DFT results

Compound  Symmetry  System  Method  Remark  Result
Pd2 Si2 Yb1  I4/mmm  neutral interstitial H atom, 25-atom cell, μ_i = μ_i(pure element)  PET-OMat-S (machine-learned potential)  -  formation energy E_f 0.6 eV
Ge3 Si1  P3m1  B at the Si position (site 1 of 4), 1/12 substitution  PET-OMat-S (machine-learned potential)  -  energy of substitution 1.1 eV
Cs3 F6 Ga1  R-3  (11-20) face, d_slab = 10.1 Å  HISS+SOC  doubtful: the cells may differ in a second way, such as a distortion that only some of them made, so their differences needn't come from the stated change  IP 9.4 eV
Pb6 S3 Se2 Te1  P-3m1  neutral antisite Te on the Se sublattice, 36 atoms per supercell  HSE06  -  average outward displacement of the defect's nearest neighbors 0.100 Å; maximum host-atom displacement 0.104 Å
Al3 Hf3 Ir1 Si2  P-62m  (10-10) face, d_slab = 5.7 Å  r2SCAN  -  avg. NN distance r_NN 2.585 Å; geometric slab thickness excluding atomic radii 4.417 Å; min. internuclear distance 2.532 Å
Cr1 F6 La1  Fm-3m  -  PBEsol  doubtful  average electron effective mass 1.76 m_e
As2 Cd1 Co1 Mg1 O8  P1  -  r2SCAN  doubtful: it includes the strain energy of another functional's geometry  formation energy -1.7 eV atom⁻¹
SrAl2S4  Cccm  neutral O interstitial, 28-atom cell, from the pure elements  HSE06  doubtful: it includes the strain energy of another functional's geometry  formation energy E_f -0.9 eV